Computed values

[DFT-r2SCAN] amorphous In-Ga-O with In:Ga = 1:1, O atom (bonded to 2 In and 1 Ga; 3.92 Å from the defect) at interstitial H (charge -1; as H on metal; nearest metals Ga at 1.6 Å, In at 1.9 Å, Ga at 2.7 Å, In at 2.9 Å and Ga at 3.0 Å) (remark: not checked against measurements; a learned potential made the glass; usually not the lowest form at this charge; without the cell's charged background, about 0.2 eV higher per unit of positive charge; with the core hole its sign may differ): O 1s binding energy shift in the initial-state approximation, relative to the O mean in the pristine film = 0.15 eV, O 1s binding energy shift in the initial-state approximation, relative to the same atom without the defect = -0.04 eV
[ωB97M-V/SMD//B3LYP-D4] H3PO4-aided reaction of Si(NH2)2F-NHSiH3 (SiN cluster model) with liquid water to break the Si-N bond, 3 additional explicit water molecules, 1 M etchant, associative pathway, not the lowest path found (remark: this method missed its lab check; ωB97M-V's Si-N barriers are far below those from measured etch rates): Gibbs free energy barrier at 25 °C (largest rise from the reactants or any preceding minimum) = 89.9 kJ/mol
[r2SCAN+rVV10] clean Si(001)-2×1, band of the Ge-Si stretch of SiH bonded to two Cl and Ge (mixed with the skeletal bend at SiH bonded to two Cl and Ge; one mode per cell) at the reacting site after the step SiH2Cl2(g) → SiHCl2* + H* (at neighbouring atoms of two dimers in one row (bare Ge and bare Ge)), 2.4 nm² cell (remark: not checked against measurements; this method's intensities are noisy on Si and Ge, and weak ones by twofold or more; the product may have lower forms): IR intensity per cell with the field normal to the surface = 0.5 km/mol
[r2SCAN+rVV10] Si-rich hydrogenated amorphous silicon nitride (a-SiN:H, 13 at.% H, Si52N56H16 supercell), reaction Si-N + HF → Si-F + H-N of one molecule with one Si-N bond, one typical site, r(Si–N) = 1.71 Å, CN of attacked Si = 1 H + 3 N, CN of leaving N = 3 Si, θ(Si–N–Si) = 115°, 118° from the reacting bond (remark: not checked against measurements; the glass is a bond-switching model): reactant complex energy with respect to the isolated molecule and the empty glass = -0.11 eV
[r2SCAN+rVV10] bare Mo(110), reaction MoCl5 → MoCl4* + Cl* at a full inhibitor layer of isopropanol (bound by iPrOH → C3H7O* + ½ H2; 3.9 per nm²), less one molecule per cell,, 1.54 nm² cell (remark: an unconfirmed saddle; the inhibitors move aside, over an unknown barrier): smaller reactive Mo-Cl separation at the transition state = 2.99 angstrom, reacting Mo-Cl distance at the transition state (longer of two) = 3.65 angstrom, r‡(Mo–Mo) of the reacting pair = 3.76 angstrom
[PBEsol ΔSCF on r2SCAN geometries] HfZrO4 [Pc], F on O's site next to a vacancy of Zr, polar orthorhombic phase, Hf and Zr in alternate (001) planes, charge -1, on the O site with 2 Hf at 2.04 to 2.13 Å and 1 Zr at 2.17 Å, atom: O with 1 O at 1.49 Å and 1 Hf at 2.12 Å, 1.7 Å from the defect (remark: such values missed their lab check): O 1s binding energy shift with respect to the corresponding site in the pristine bulk = 1.21 eV, O 1s BE shift referenced to the mean over O sites in the pristine host = 0.99 eV
[r2SCAN+rVV10//rev-vdW-DF2] AlCl3I adsorbate on γ-phase TiAl(110) with Al termination (remark: the same calculation in rev-vdW-DF2 missed its lab check; some starts fell apart, so it may be short-lived; the slab's lower magnetic state isn't used): formation energy w.r.t. Al(s) + HCl(g) + HI(g) + H2(g) = -6.06 eV
[LDA on r2SCAN+rVV10 geometries] substitutional Y on the Hf site paired with one oxygen vacancy at the head-to-tail 90° (011) domain wall in Pca2₁ HfO2, a twin that exchanges b and c, by the operation (a,c,b), charge +1, defect at (0.5, 0, 0.5) and (0.25, -0.25, 0.75) of the non-polar parent's cell, 3-fold O site, one defect per 74 Å² of wall, wall moving with oxygen staying in its cation tetrahedron (remark: not checked against measurements; the periodic cell distorts the wall's potential step; the wall slides freely from some places; only estimated from the clean wall's barrier; uncorrected for its images' field, which can attract the wall): largest overall uphill energy for the domain wall to get past the defect, easier of the two directions = 1.034 eV, ΔE_barrier for the DW to pass the defect, overall, harder direction = 1.158 eV
[r2SCAN+rVV10] LaF3(0001), reaction La* + 3 F* + 3 Sn(acac)2(g) → La vacancy + La(acac)3(g) + 3 SnF(acac)(g) at a top La atom (originally bonded to 9 F), 1.33 nm² cell (remark: this method missed its lab check on which materials etch): energy change of the overall reaction per etched atom = 4.98 eV
[harmonic transition-state theory on optB88-vdW//rev-vdW-DF2] CHC(C)C(CH3)CO* dissociation into CCC(CH3)CO* and CH* on Ru(10-15) (remark: the same calculation in rev-vdW-DF2 missed its lab check on barriers): log10 k_fwd (s⁻¹) at 200 °C = -1.6, log10 k_fwd (s⁻¹) at 300 °C = 0.9, log10 k_fwd (s⁻¹) at 400 °C = 2.6, log10 of the reverse rate coefficient in s⁻¹ per surface site at 300 °C, for unit coverages of the reacting species = -1.0
[ωB97M-V/SMD//B3LYP-D4] the first transition state in the aqueous oxidation of the Si-C bond of SiF3-CH3 (a cluster model of a low-k organosilicate) by H2O2 with F⁻, 3 further explicit waters, etchant at 1 mol/L, its parts already together, multistep oxidation; at this point: Si-O forms and H transfer: Si(central)–C(leaving) Wiberg index = 0.83, IAO atomic charge at the Si centre = 1.96 e, IAO charge q(C) of the leaving atom = -0.94 e, WBI(Si–O, forming) = 0.22
[RPBE//rev-vdW-DF2] cyclo[CCHCHCHCH] adsorbed on Si-terminated C49-TiSi2(021) (axes a < c < b) (remark: the same calculation in rev-vdW-DF2 missed its lab check): E_form using CH4 gas and H2 gas as references = 7.26 eV
[PBE0-D3(BJ)//ωB97X-D3(BJ)] gas-phase dissociation phenol → OPh + H (remark: not checked against measurements): BDE(0 K) = 3.55 eV
[PBEsol ΔSCF on r2SCAN+rVV10 geometries] bare Cu(111), O atom (bonded to H and C) of intact adsorbed tBuCOOH, coverage 1.14 per nm² (remark: its lab check passed, but had no case like this): O 1s XPS peak position on a Fermi-referenced binding-energy scale calibrated with one measured line = 533.42 eV
[ωB97M-V//ωB97X-D3(BJ)] gas-phase dissociative electron attachment e⁻ + SnH2(OMe) → SnH2 + OCH3⁻ (remark: not checked against measurements): thermochemical threshold at 0 K = 0.66 eV
[DFT-r2SCAN] boron incorporated interstitially at the coincidence phase boundary between (110)-oriented NiAl and (0001)-oriented ruthenium, interfacial solute density of one atom per 0.93 nm², 8:15 surface cells in coincidence at 30°, ruthenium layer strained by -0.2% and -2.2% (remark: not checked against measurements; an idealized interface, with no sites tried inside the Ru; the conductor would break within itself first): free-surface segregation energy from an interstitial site in bulk NiAl (negative if bound), solute on the NiAl fracture surface = -2.35 eV
[r2SCAN with semicore states] melt-quenched amorphous InGaZnO4 (quench rate 3 K/ps), O atom (bonded to 2 In and 1 Ga at 1.84 to 2.11 Å), defect-free, melt-quenched sample 3 (remark: such values missed their lab check; a learned potential made the glass): C_Q(¹⁷O) = 5.98 MHz
[DFT-r2SCAN] amorphous In-Zn-O with In:Zn = 1:5, O atom (bonded to 1 In and 3 Zn at 1.97 to 2.17 Å), defect-free, melt-quenched sample 2 (remark: such values missed their lab check; a learned potential made the glass; the sign means little, as η is near 1): C_Q(¹⁷O) = -3.65 MHz, EFG asymmetry parameter η = 0.92
[LAK + Boltzmann transport with a constant mean free path] Mg4Rh7P6 [Im-3m], cell and coordinates from the r²SCAN meta-GGA (remark: the same calculation in r2SCAN missed its lab check): normal Hall coefficient at 295 K (low field, negative for n-type conduction) = 10.8 ×10⁻¹⁰ m³/C
[HSE06 on r2SCAN geometries] amorphous In-Ga-O with In:Ga = 3:1, O atom (neighbours In at 2.09 Å (which has 4 O), In at 2.10 Å (5 O), In at 2.27 Å (6 O), In at 2.52 Å (6 O); 2.82 Å from the defect) at an O vacancy (charge +1; the missing O was bonded to 4 In; nearest metals In at 2.0 Å, In at 2.3 Å, In at 2.6 Å, In at 3.4 Å and In at 3.9 Å) (remark: a learned potential made the glass; it may ionize in a larger cell; this form is never the stable one in HSE06): s-orbital spin population in the atom's PAW sphere = 0.006 electrons, p-electron spin moment of the atom within its PAW sphere = 0.040 electrons
[PBEsol + Boltzmann transport] P21/m AuAl(010) under a thin melt-quenched Al2O3 layer, layer of 50 atoms per nm², mean of 2 samples, 160 Å² surface cell, cell with β = 92° (remark: the same calculation in r2SCAN missed its lab check on pure metals; a learned potential made the layer; a wider cell would probably scatter more): 1 − p, with p the Fuchs specularity parameter (0 for specular reflection) = 0.712, current-direction-averaged slope of film resistivity versus inverse thickness per surface, thick-film limit = 14.29 μΩ cm nm, (ρ_film − ρ0)·t/2 for a thick film with two identical surfaces, j ∥ [100] = 18.45 μΩ cm nm, added resistivity times thickness per surface of a thick film (current perpendicular to [100]) = 10.11 μΩ cm nm
[r2SCAN+rVV10] amorphous SiO2 with a methylated surface, used as a model of SiOCH, having 2.8 Si-CH3 and 1.4 OH per square nanometer, 1-hexyne adsorbed, in-plane cell area 1.45 nm² (remark: one patch of a glass that a learned potential made; the slab may have a lower form): change in the cell's dipole moment on adsorption (positive if its positive end points outward) = 0.00 e Å, ΔZPE for adsorption = 0.03 eV, molar entropy of adsorption (harmonic) at 250 °C and 1 bar = -172 J/(mol K)
[rev-vdW-DF2] OH adsorbed on the Ir(111) surface precovered with 7.8 × 10^14 CH/cm², slab cell with a surface area of 1.03 nm²: minimum adsorbate–surface O–Ir distance = 2.00 angstrom, O-H bond length of the adsorbed species = 0.98 angstrom
[rev-vdW-DF2] cluster of 5 Sn atoms on a WSe2 monolayer, lowest-energy isomer identified, without surface reaction (remark: the same calculation in r2SCAN+rVV10 missed its lab check): energy gain per atom on clustering of isolated adatoms (positive if clustering is favorable) = 1.65 eV, binding energy of one atom to the rest of the adsorbed cluster, relative to an isolated adatom (positive if bound) = 2.16 eV, fragmentation energy, N → 3 + 2 atoms, both fragments adsorbed = 2.83 eV